Calculated properties

C (Fd-3m), Al on C's site next to Mg on C's site, charge 0, spin 1/2, about Cs symmetry, nucleus: C with 4 C at 1.53 to 1.55 Å, 2.43 Å from the atom with the most spin, mean of 2 alike by PBEsol on HSE06 geometries => isotropic ¹³C hyperfine coupling a 8.42 MHz, axial ¹³C hyperfine coupling b (A∥ = a + 2b) 2.41 MHz, net spin on the atom (in its Voronoi cell) 0.017 electrons
4H-carborundum, complex formed by an interstitial N atom and Ti replacing Si (N_i–Ti_Si), 4H polytype, charge +2, spin 1/2, on the quasi-cubic site of Si, about Cs symmetry, nucleus: C with 1 N at 1.26 Å, 2 Si at 1.90 Å and 1 Ti at 2.79 Å, 1.26 Å from the atom with the most spin by hybrid DFT (HSE06) => isotropic ¹³C hyperfine coupling a -32.0 MHz, axial ¹³C hyperfine coupling b (A∥ = a + 2b) 14.9 MHz, net spin on the atom (in its Voronoi cell) 0.112 electrons, net s spin on the atom (in its PAW sphere) -0.002 electrons, net p spin on the atom (in its PAW sphere) 0.050 electrons